monoclinic Lu₄Nb₅Mo₃Ga₆C₆ [Cm] by DFT (PBEsol) → magnetization M 0.00 μB per atom
Pmmn CuTe(001) on R-3m CdCl2(0001) by r2SCAN+rVV10 (remark: this method failed a lab check: work of separation) → work of separation 0.225 J m-2
Sn7GeO16 [Immm] by r2SCAN meta-GGA → modulus of rigidity (G) 101 GPa, E 261 GPa
Fm-3m CaS(100) on C2/c Ba2ZnO3(001) by r2SCAN+rVV10 with HSE06 band edges → E_v(CaS) - E_v(Ba₂ZnO₃) 0.523 eV, E_c(CaS) - E_c(Ba₂ZnO₃) -0.551 eV
BePt/ZrO₂ interface by r2SCAN meta-GGA (remark: a learned potential made the glass; this method failed a lab check: effective work function on HfO₂) → EWF 4.15 eV
cubic CdF₂(110)/cubic Pr₂O₃(110) by r2SCAN+rVV10 → work of separation 2.12 J m-2, smallest cross-interface atomic separation 2.13 Å, interface dipole 1.69 eV
Os(0001) on top of Y₂SiO₅(1̄11) by r2SCAN+rVV10 with HSE06 band edges → n-SBH 3.38 eV
P63mc CdS(11-20) on I4/mmm Ba2HfS4(001) by r2SCAN+rVV10 with HSE06 band edges → E_v(CdS) - E_v(Ba₂HfS₄) 0.304 eV, E_c(CdS) - E_c(Ba₂HfS₄) 0.873 eV